Task: estimate the r2SCAN+rVV10 result for polar orthorhombic (Pca21) ZrO2 with La on 3.12% of the cation sites and Ta on 3.12% of the cation sites (all stresses relaxed to zero, one SQS model Zr30LaTaO64, homogeneous (not domain-wall) switching with polar and spacer layers swapped) (remark: not checked against measurements; the saddle didn't fully converge; the band's highest image may be no saddle; another path to the same state is lower).
Answer: energy barrier to polarisation reversal, ΔE_b 96.5 meV per formula unit

Q: What does HSE06 on r2SCAN geometries give for an In atom (bonded to 6 O; 2.52 Å from the defect) at interstitial H (charge -1; as a hydroxyl; nearest metals Ga at 2.4 Å, In at 2.5 Å, Zn at 2.5 Å, In at 2.8 Å and In at 2.8 Å) in a-InGaZnO4 obtained at a quenching rate of 270 K ps⁻¹ (remark: such values missed their lab check, which had only other elements; a learned potential made the glass; metals trap two of the electrons, and in HSE06 such forms are almost never as stable as charge +1; includes a lasting rearrangement of the glass)?
A: The C_Q(¹¹⁵In) is -142 MHz.

Q: What does rev-vdW-DF2//r2SCAN+rVV10 give for the etch step *RhCl + *Cl → RhCl2(g) (the Rh is an adatom, and takes Cl from the terrace) on Rh(111) with a terrace Cl density of 4.0 per nm² (lateral cell area of 0.99 nm²) (remark: not checked against measurements; a higher saddle may lie on the way; its electronic state is in doubt; r2SCAN+rVV10's magnetism here may be an artefact; the open-shell product is less sure)?
A: The overall barrier including desorption (largest rise from any state to a later one) is 4.11 eV.

Q: What does r2SCAN with semicore states give for amorphous 2:1:1 indium-gallium-zinc oxide (defect-free) (remark: such values missed their lab check; a learned potential made the glass)?
A: The mean size of the quadrupole coupling C_Q of ⁶⁷Zn (highest of 7 quenched samples) is 26.7 MHz, the scatter (1σ) of the mean size of the quadrupole coupling C_Q of ⁶⁷Zn (over 7 quenched samples) is 2.4 MHz, the mean size of the quadrupole coupling C_Q of ⁷¹Ga (mean over 7 quenched samples) is 17.3 MHz, the mean size of the quadrupole coupling C_Q of ⁷¹Ga (lowest of 7 quenched samples) is 15.2 MHz, the mean size of the quadrupole coupling C_Q of ⁷¹Ga (highest of 7 quenched samples) is 18.7 MHz and the scatter (1σ) of the mean size of the quadrupole coupling C_Q of ⁷¹Ga (over 7 quenched samples) is 1.2 MHz.